rev-vdW-DF2 run on Nb/1H-TaS2 free-standing monolayer with one S2 double vacancy, both S atoms of a column removed (one Nb atom) (remark: the same calculation in r2SCAN+rVV10 missed its lab check) finished: ΔETS for atom permeation, referenced to the gas-phase atom = -4.29 eV, E_f of the penetration transition state (μ_Nb = bulk Nb) = 3.06 eV, transition-state energy for passing through the sheet, relative to an adatom on the pristine sheet = 2.59 eV
rev-vdW-DF2 on r2SCAN+rVV10 geometries run on single B atom on freestanding 1L h-BN with one V_N defect, the relaxed defect's two sides differ, and one is called the upper (remark: r2SCAN+rVV10 missed the one such barrier measured; changing places with one of the sheet's atoms may be far easier; partly strain, at r2SCAN+rVV10's lattice constant) finished: energy at the permeation saddle point (free-atom limit taken as zero) = -6.47 eV, energy relative to an adatom on the pristine sheet (at the transition state for passing through) = -5.81 eV